DFT results

compound & symmetry & system & method & remark & ΔE_sub [eV] \\
\hline
KMo3Se3 & P63/m & S on the Se site, 1 in every 12 substituted & PET-OMAD-S (machine-learned potential) & - & -0.31 \\
Hf4Al3 & Cmmm & Cd substituting for Al, 1 in 12 & DFT (PBEsol) & - & 0.80 \\
MgHfP2 & R-3m & Ge substituting for P, 1 in 14 & DFT-LDA & - & 1.84 \\
ZrN & P63/mmc & B on the N site, +0.8% biaxial strain in the (0001) plane, 1/18 doping & LAK & doubtful: it includes the strain energy of another functional's geometry & 3.08 \\
SbPO4 & P21/m & Ge on the P site, 1 in every 4 substituted & vdW-DF2 & doubtful: it includes the strain energy of another functional's geometry & 3.93 \\
ScAl & R-3m & Cd on the Al site, +4.5% biaxial strain in the (111) plane, 1/16 doping & MACE-MPA-0 (machine-learned potential) & - & 0.24 \\
Si3Ge2Sn & P3m1 & P substituting for Ge (site 4 of 4), 1 in 12 & DFT (PBEsol) & - & 0.50 \\
fcc La & - & substitutional Y atom, 1 in every 27 substituted & r2SCAN+SOC & doubtful: it includes the strain energy of another functional's geometry & -0.10 \\
GaP & R-3m & Si on the P site, +0.75% biaxial strain in the (0001) plane, 1/14 doping & DFT (PBEsol) & - & 1.13 \\
HfTi4N5 & R-3m & Na on the Hf site, 1 in every 4 substituted & PET-OMAD-S (machine-learned potential) & - & 2.42 \\
ZrSnSe4 & P2/m & Nb on the Sn site, 1 in every 4 substituted & vdW-DF-C09 & doubtful: it includes the strain energy of another functional's geometry & -1.72 \\
Cd2GeSiO6 & R3 & Ga on the Si site, 1 in every 4 substituted & WC & doubtful: it includes the strain energy of another functional's geometry & 4.35 \\
CoNi2Si6 & Immm & Mn on the Co site, 1 in every 4 substituted & r2SCAN meta-GGA & - & 1.09 \\
Ta2AgAl5 & P4/mmm & Pb on the Ag site, 1 in every 4 substituted & r2SCAN meta-GGA & - & -0.37 \\
Ga4Al2N5P & P3m1 & Sn on the Al site (next to 4 N), 1 in every 8 substituted & PET-MAD-S 1.6 (machine-learned potential) & - & 3.77 \\
alpha-SnO & - & Sb on the Sn site, 1 in every 16 substituted & PBE+D3(BJ) & doubtful & 1.00 \\
AlB2-type VB2 & P6/mmm & C on the B site, 1 in every 16 substituted & DFT (PBE) & doubtful: it includes the strain energy of another functional's geometry & 2.06 \\
Sc2InAl2N5 & R3m & Pb on the In site, 1 in every 4 substituted & AM05 & doubtful: it includes the strain energy of another functional's geometry & 2.53 \\
Ba5Si3 & P4/ncc & Sr on the Ba site (13-fold site), 1 in every 20 substituted & SevenNet-0 (machine-learned potential) & - & -0.01 \\
NbGeSb & P4/nmm & Bi on the Sb site, 1 in every 8 substituted & DFT (PBEsol) & - & 0.71 \\
CdZnSn2O6 & R3 & Cu on the Cd site, 1 in every 4 substituted & DFT-LDA & - & 2.18 \\
SnSiGe2 & P3m1 & Sb on the Sn site, 1 in every 9 substituted & DFT-LDA & doubtful & 0.40 \\
Cs2AgSbCl6 & I4/mmm & Te on the Cl site, 1 in every 18 substituted & PET-OMat-S+D3(BJ) (machine-learned potential) & - & 2.91 \\
BiSb3Se3Te3 & Cm & Ti on the Sb site (site 1 of 3), 1 in every 9 substituted & PET-OMat-S+D3(BJ) (machine-learned potential) & - & -1.39 \\
hP12-WB2 & P63/mmc & O substituting for B (site 3 of 3), 1 in 32 & DFT (PBEsol) & - & 3.94 \\
rhombohedral Al4C3 & - & As on the C site (5-fold site), +1.5% biaxial strain in the (0001) plane, 1/12 doping & r2SCAN+rVV10 & - & 3.04 \\
RuAl & P4/mmm & In substituting for Al, under -2.4% of biaxial strain in the (001) plane, 1 in 16 & DFT (PBEsol) & doubtful & 2.19 \\
half-Heusler TiPtGe & F-43m & Au on the Pt site, 1 in every 8 substituted & r2SCAN meta-GGA & doubtful: it includes the strain energy of another functional's geometry & 2.51 \\
YAl3N4 & P3m1 & S on the N site (site 2 of 4), 1 in every 16 substituted & MACE-MPA-0+D3(BJ) (machine-learned potential) & - & 1.06 \\
Cd2HgS3 & Imm2 & Al on the Cd site, -0.75% biaxial strain in the (001) plane, 1/10 doping & DFT (PBEsol) & - & -0.56 \\
WMoSe4 & Pmma & P substituting for Se (next to 2 Mo and 1 W), 1 in 16 & PBE+D3(BJ) & - & 1.17 \\
Sc2AlInN4 & Pmm2 & O on the N site (site 2 of 4), 1 in every 16 substituted & SevenNet-l3i5 (machine-learned potential) & doubtful: the cells may differ in a second way, such as a distortion that only some of them made, so their differences needn't come from the stated change & -2.90 \\